* clean GaN(10$\bar{1}$0) surface, surface Ga atom (bonded to 3 N, and to F of the adsorbate; 0.1 Å below the adsorbate-free surface's top heavy atom; Ga-N 1.89 to 1.94 Å, Ga-adsorbate F 1.92 Å) beside intact adsorbed SiF4, 1.01 nm⁻² coverage: HSE06 ΔSCF on r2SCAN+rVV10 geometries (remark: its lab check passed, but had no case like this; partly dissociated, with a bond stretched by over 18%; its calibration, in a metal, may not carry over) E$_B$(Ga 2p3/2) (adsorbate-free surface E$_{vac}$ = 0, calibrated to one experimental line) 1122.72 eV
* amorphous InGaZnO$_4$ with 6.9 OH groups/nm², surface Ga atom (bonded to 4 O, and to Cl of the adsorbate; 2.3 Å below the adsorbate-free surface's top heavy atom) beside the adsorbed product of the step O-H* + O-ZrCl3* → (O)2ZrCl2* + HCl (earlier: ZrCl4 binds at O-H and loses Cl as HCl), 0.86 nm⁻² coverage: PBEsol ΔSCF on r2SCAN+rVV10 geometries (remark: its lab check passed, but had no case like this; one small patch, and a learned potential made the glass; the surface is metastable, as it has a lower form; its calibration, in a metal, may not carry over; the product may have lower forms) E$_B$(Ga 2p3/2) (adsorbate-free surface E$_{vac}$ = 0, calibrated to one experimental line) 1121.86 eV
* clean GaAs(110) surface, surface Ga atom (bonded to 3 As, and to Cl of the adsorbate; 0.3 Å below the adsorbate-free surface's top heavy atom) beside reacted Si2Cl6 (split into Cl5Si2 (on As) and Cl (on Ga)), 0.74 nm⁻² coverage: HSE06 ΔSCF on r2SCAN+rVV10 geometries (remark: its lab check passed, but had no case like this; its calibration, in a metal, may not carry over; other products may be lower) E$_B$(Ga 2p3/2) (adsorbate-free surface E$_{vac}$ = 0, calibrated to one experimental line) 1122.00 eV